crystal, symmetry, theory, result
Ag2Ga, P-62m, PBE, E_form -0.1 eV/atom
ScGe2SbS5, P3m1, LDA+SOC, hole effective mass (harmonic mean over directions) 0.366 m_0
AgCuInNi3, P-6m2, PET-OMat-S (machine-learned potential), C11 153.2 GPa; C12 196.7 GPa; C13 57.05 GPa; C33 267.6 GPa; C44 9.83 GPa
As2CSc2Sr2, P-6m2, SevenNet-l3i5 (machine-learned potential), lowest optical-branch frequency at the BZ center (negative for an imaginary mode) 53.37 cm^-1